Simulation summary

(Al_Ga + H) near the a-SiO₂/a-InGaZnO₄ interface (model 2) (4.1 Å deep in a-InGaZnO₄, measured from interface 1) was studied in r2SCAN (remark: one site in one model; not checked against measurements), where its detachment energy of hydrogen as a free atom when the Fermi level lies at the valence band edge of amorphous InGaZnO₄ equals 4.55 eV, its binding energy of H relative to a free H atom (positive if bound), Fermi level at midgap of amorphous InGaZnO₄ equals 3.80 eV and its binding energy of H relative to a free H atom (positive if bound), Fermi level at the CBM of amorphous InGaZnO₄ equals 3.04 eV.
Within HSE06, defect complex of an oxygen vacancy and an added hydrogen atom near the a-Al₂O₃/a-InGaZnO₄ heterointerface (1.2 Å deep in a-Al₂O₃, measured from interface 1) (remark: one site in one model; includes a wider rearrangement of the stack; a lower structure may be missing; the passivant doesn't stay bonded at the defect; not checked against measurements) is found to have an energy released on binding a free H atom, with the defect in charge state +2 both before and after of 1.48 eV, a detachment energy of hydrogen as a free atom when the Fermi level lies at the valence band edge of amorphous InGaZnO₄ of 5.73 eV, a binding energy of H relative to a free H atom (positive if bound), Fermi level at midgap of amorphous InGaZnO₄ of 4.42 eV and a binding energy of H relative to a free H atom (positive if bound), Fermi level at the CBM of amorphous InGaZnO₄ of 3.10 eV.